First-principles data

When neutral B at an interstitial site (B<sub>i</sub>) in CoPd<sub>8</sub> in I4/mmm (supercell size: 27 atoms, chemical potential limit: Pd-rich) is calculated with r2SCAN+rVV10 (remark: doubtful: it includes the strain energy of another functional's geometry), the E<sub>form</sub> is -0.80 eV.

When a neutral Ta vacancy (VTa) in MgTa<sub>2</sub>N<sub>4</sub> in Cmcm (42-atom cell, μ<sub>i</sub> = μ<sub>i</sub>(pure element)) is calculated with r2SCAN+D3(BJ), the E<sub>form</sub> is 12.30 eV.

When a neutral Sc antisite on the Sb site (ScSb) in Sc<sub>4</sub>SbS<sub>3</sub> in P6<sub>3</sub>/mmc (48-atom cell, μ<sub>i</sub> = μ<sub>i</sub>(pure element)) is calculated with HSE (remark: doubtful: it includes the strain energy of another functional's geometry), the E<sub>form</sub> is 3.13 eV.

When a neutral Te vacancy (VTe) (next to 2 Ga and 4 In) in In<sub>4</sub>Ga<sub>3</sub>Te<sub>6</sub>Se in P-1 (28-atom cell, μ<sub>i</sub> = μ<sub>i</sub>(pure element)) is calculated with GGA-PBEsol, the E<sub>form</sub> is 1.10 eV.